{"formula": "La2CuZrO6", "sg": "P21/m", "xc": "DFT-HSE06", "computed min. direct gap [eV]": 3.24}